triclinic In₂S₅Te (space group P1); DFT (PBEsol); formation energy -0.27 eV/atom
(100)-oriented orthorhombic silver indium sulfide surface (space group Pmn2₁), 8.2 Å thick film; DFT (r2SCAN); electron affinity 4.49 eV
Sc2SeS (space group P63/mmc), neutral Sc vacancy, 32-atom cell, from the pure elements; MACE-MPA-0 (machine-learned potential); formation energy 1.18 eV
AgAl (space group P3m1), Zn substituting for Al (site 1 of 3), 16.7% Zn; hybrid DFT (HSE06); density of states within about 0.4 eV of the Fermi level 0.254 states/eV per atom
monoclinic Ce₃P₄Rh₄Y (space group C2); HISS (remark: doubtful: it includes the strain energy of another functional's geometry); energy of mixing from YRhP and CeRhP in the I41md structure 0.956 meV/atom
rhombohedral CsS₂Sc (space group R3m), S-site Sb (site 2 of 2), 1 out of 14; DFT (PBEsol); net spin moment of the cell 1 μB; largest spin moment on one atom 0.343 μB
Pb2SnS2Te (space group P-3m1), neutral Sn-on-Pb antisite, 24-atom cell, from the pure elements; DFT-LDA (remark: doubtful: it includes the strain energy of another functional's geometry); formation energy 0.10 eV
(010)-oriented monoclinic C₆NbTi₅ surface (space group C2/m), 13.8 Å thick film; hybrid DFT (HSE06); calculated band gap 0.00 eV
monoclinic Bi₃GaS₃Te₃ (space group Pm); r2SCAN+rVV10; calculated band gap 0.70 eV
NaLiMnBr2Cl2 (space group Pm); GW (G₀W₀@r2SCAN); calculated band gap 5.70 eV
rhombohedral Hf₂Sc₂Zr (space group R3̄m); DFT (r2SCAN); density of states within about 0.2 eV of the Fermi level 1.458 states/eV per atom
tetragonal LaP₂Y (space group P4/mmm), Y-site Ba, 1 out of 8; DFT (r2SCAN); substitution energy 1.99 eV
tetragonal Co₂Cr₂NbV₃ (space group I4mm); DFT-LDA; density of states within about 0.4 eV of the Fermi level 1.204 states/eV per atom; largest spin moment on one atom 0.000 μB
(001)-oriented triclinic calcium carbonate surface (space group P1̄), 6.2 Å thick film; DFT-LDA; calculated smallest direct gap 4.594 eV
Hf3Ta2S5Se5 (space group P3m1), neutral Hf vacancy (next to 3 S and 3 Se), 45-atom cell; rev-vdW-DF2; density of states within about 0.4 eV of the Fermi level 0.375 states/eV per atom
TiRhGe, (11-20) film, about 9 Å thick (on the ordered crystal's own axes), with Cu for the outermost Rh; DFT (PBEsol); work function 4.42 eV